Simulation summary

AlWN2 [P-3m1, no. 164] / PET-OMat-S (machine-learned potential) / formation energy per atom: -0.67 eV per atom
Sn3SiO8 [Immm, no. 71], (001) biaxial strain, ε = +0.75% / DFT (PBEsol) / longest O–neighbour distance in the first coordination sphere: 2.067 Å / lattice strain perpendicular to the (001) planes: -0.359 %